{"compound": "the gas-phase dissociative ionization e⁻ + CH2=CHCN → CH2CCN + H⁺ + 2 e⁻", "system": "parent molecule: acrylonitrile", "method": "ωB97M-V//ωB97X-D3(BJ)", "thermodynamic threshold energy at 0 K [eV]": 17.94}
{"compound": "gas-phase dipolar dissociation e⁻ + Mo(C2H4)(CO) → Mo(C2H4)⁻ + CO⁺ + e⁻", "method": "ωB97M-V//ωB97X-D3(BJ)", "remark": "not checked against measurements; a ground state's spin is unsure; spin-contaminated", "thermodynamic threshold energy at 0 K [eV]": 14.75}
{"compound": "the gas-phase ion-pair formation e⁻ + MoSCl3 → MoCl3⁺ + S⁻ + e⁻", "method": "CCSD(T)//ωB97X-D3(BJ)", "remark": "not checked against measurements; some of this molecule's thresholds have a large triples correction", "thermodynamic threshold energy at 0 K [eV]": 11.06}
{"compound": "electron-attachment-induced C6H6 loss from gas-phase Mo(C6H6)(CO) giving Mo(CO)⁻", "method": "PBE0-D3(BJ)//ωB97X-D3(BJ)", "remark": "not checked against measurements; the double hybrid and the other functionals disagree; a ground state's spin is unsure", "thermodynamic threshold energy at 0 K [eV]": 1.81}
{"compound": "gas-phase dissociative electron attachment e⁻ + Et2S → CH3CH2SCH2 + CH3⁻", "system": "parent molecule: diethyl sulfide", "method": "PBE0-D3(BJ)//ωB97X-D3(BJ)", "remark": "not checked against measurements", "thermodynamic threshold energy at 0 K [eV]": 3.42}
{"compound": "gas-phase dissociative ionization e⁻ + AlMe(OH)2 → AlMe(OH) + OH⁺ + 2 e⁻", "method": "ωB97M-V//ωB97X-D3(BJ)", "remark": "not checked against measurements", "thermodynamic threshold energy at 0 K [eV]": 18.57}
{"compound": "gas-phase dissociative electron attachment e⁻ + OsMe2 → OsMe⁻ + CH3", "method": "PBE0-D3(BJ)//ωB97X-D3(BJ)", "remark": "not checked against measurements; a ground state's spin is unsure", "thermodynamic threshold energy at 0 K [eV]": 1.71}
{"compound": "gas-phase dissociative electron attachment e⁻ + 1,4-C6H4F2 → C6H3F2 (SMILES Fc1[c]cc(F)cc1) + H⁻", "system": "parent molecule: 1,4-difluorobenzene", "method": "CCSD(T)//ωB97X-D3(BJ)", "remark": "not checked against measurements", "thermodynamic threshold energy at 0 K [eV]": 4.21}
{"compound": "gas-phase dissociative ionization e⁻ + Ge(OEt) → Ge⁺ + OEt + 2 e⁻", "method": "r2SCAN-D4//ωB97X-D3(BJ)", "remark": "not checked against measurements; a structure keeps a stray imaginary mode", "thermodynamic threshold energy at 0 K [eV]": 11.54}
{"compound": "dissociative electron attachment to gas-phase ReOCl3 yielding Cl⁻ and ReOCl2", "method": "CCSD(T)//ωB97X-D3(BJ)", "remark": "not checked against measurements; some of this molecule's thresholds have a large triples correction", "thermodynamic threshold energy at 0 K [eV]": -0.55}
{"compound": "gas-phase dissociative ionization e⁻ + Y(vinyl)Cl2 → Y(vinyl)Cl⁺ + Cl + 2 e⁻", "method": "PBE0-D3(BJ)//ωB97X-D3(BJ)", "remark": "not checked against measurements", "thermodynamic threshold energy at 0 K [eV]": 11.23}
{"compound": "gas-phase dissociative electron attachment e⁻ + SnMeCl → SnCl⁻ + CH3", "method": "PBE0-D3(BJ)//ωB97X-D3(BJ)", "remark": "not checked against measurements", "thermodynamic threshold energy at 0 K [eV]": 0.94}
{"compound": "gas-phase dissociative ionization e⁻ + GeMe(OMe) → Ge(OMe)⁺ + CH3 + 2 e⁻", "method": "CCSD(T)//ωB97X-D3(BJ)", "remark": "not checked against measurements", "thermodynamic threshold energy at 0 K [eV]": 9.27}
{"compound": "gas-phase ion-pair formation e⁻ + IrCp(CO)(OH2) → Ir(CO)(OH2)⁺ + Cp⁻ + e⁻", "method": "B2GP-PLYP-D3(BJ)//ωB97X-D3(BJ)", "remark": "not checked against measurements", "thermodynamic threshold energy at 0 K [eV]": 9.07}
{"compound": "electron-attachment-induced OH loss from gas-phase La(OH)2 giving La(OH)⁻", "method": "r2SCAN-D4//ωB97X-D3(BJ)", "remark": "not checked against measurements", "thermodynamic threshold energy at 0 K [eV]": 4.63}
{"compound": "electron-attachment-induced NH3 loss from gas-phase GeF4(NH3) giving GeF4⁻", "method": "PBE0-D3(BJ)//ωB97X-D3(BJ)", "remark": "not checked against measurements", "thermodynamic threshold energy at 0 K [eV]": -0.77}